First-principles data

Task: estimate the optB88-vdW result for ordered Sn0.75Ge0.25Se in No. 6 (under biaxial strain of -1% in the (001) plane).
Answer: cell volume per atom 27.6 Å³ per atom

Q: What does PBE give for Pt3NiGeSi3 in No. 6 (ε_biax = +1.6% in the (001) plane, all other strains zero)?
A: The mean nearest-neighbour distance is 2.410 angstrom, the d_min(Pt–first shell) is 2.374 angstrom and the largest Pt–ligand distance in the first coordination shell is 3.027 angstrom.

Q: What does PBE+U give for AgMnZrO4 (silver manganese zirconium oxide) in No. 74?
A: The formation enthalpy is -2.35 eV/atom.

Q: What does PET-MAD-S 1.6 (machine-learned potential) give for InSbTe2 in I4/mcm?
A: The cell volume per atom is 33.8 Å³ per atom.

Q: What does PBEsol give for intermetallic CoCu2 in No. 225?
A: The magnetic moment is 0.53 Bohr magnetons per atom.

Q: What does r2SCAN give for stannite-type Cu2HgGeS4 (under biaxial strain of -2% in the (001) plane)?
A: The strain energy is 4.576 meV/atom and the mean biaxial stress (tension positive) is -1.778 GPa.

Task: estimate the PBE result for Pb2SnHfO6 (lead tin hafnium oxide) in No. 160 (-4.5% [11-20] uniaxial strain, lateral dimensions fixed).
Answer: mean nearest-neighbour distance 2.119 angstrom, d_min(O–first shell) 2.009 angstrom and largest O–ligand distance in the first coordination shell 2.145 angstrom

Q: What does PBEsol give for ordered Hf0.75Zr0.25O2 in No. 121?
A: The a-axis length is 5.049 angstrom, the lattice parameter c is 10.31 angstrom, the crystal density is 9.537 g cm⁻³ and the mean nearest-neighbour distance is 2.068 angstrom.

Q: What does PET-OMat-S (machine-learned potential) give for Hf2Ti2CN3 in No. 160?
A: The bulk elastic modulus is 249 GPa.

Q: What does r2SCAN give for ordered InAs0.5Sb0.5 in No. 156 (at 1.5 GPa)?
A: The (V − V0)/V0 is -2.836 %.

Q: What does PBE give for Ti2SiGeN4O2 in P1 (+0.5% biaxial strain in the (001) plane) (remark: doubtful)?
A: The mh* (harmonic average over directions) is 1.783 m_0.

Q: What does SevenNet-l3i5+D3(BJ) (machine-learned potential) give for ZnSnO2 (zinc tin oxide) in No. 99 (at 2 GPa)?
A: The single-crystal elastic constant C11 is 100.6 GPa, the single-crystal elastic constant C12 is 77.64 GPa, the single-crystal elastic constant C13 is 22.59 GPa, the single-crystal elastic constant C33 is 40.74 GPa and the single-crystal elastic constant C44 is -1.82 GPa.

Q: What does vdW-DF2 give for double perovskite LiLa2RuO6 (ε_biax = -2.25% in the (010) plane, all other strains zero) (remark: doubtful: the gap is so narrow that the bands may be inverted)?
A: The electron effective mass is 1.41 m_0.

Q: What does r2SCAN give for Co3Zn2O8 (cobalt zinc oxide) in No. 186 (under biaxial strain of -1% in the (0001) plane)?
A: The maximum spin magnetic moment on a single atom is 0.672 Bohr magnetons, the strain energy is 2.400 meV/atom and the mean biaxial stress (tension positive) is -3.721 GPa.

Q: What does PBEsol give for BaPI in No. 9 (under biaxial strain of +2.4% in the (100) plane)?
A: The strain energy is 1.971 meV/atom and the mean biaxial stress (tension positive) is 0.402 GPa.

Task: estimate the GFN1-xTB (tight binding) result for wurtzite AlAs.
Answer: isotropic shear modulus μ (Hill approximation) 27.41 GPa, Young's modulus (Voigt–Reuss–Hill average) 72.37 GPa, single-crystal elastic constant C11 105.9 GPa, single-crystal elastic constant C12 54.04 GPa, single-crystal elastic constant C13 37.39 GPa and single-crystal elastic constant C33 134.1 GPa
Experiment gives AlAs (F-43m) a shear modulus of 44 GPa and a Young's modulus of 116 GPa.